Simulation summary

Sb4SeTe5(100) [Imm2, no. 44], film 4.3 angstroms in thickness / WC / work function 4.1 eV
Nb2Mo(001) [I4/mmm, no. 139], film 4.9 angstroms in thickness / WC / work function 3.7 eV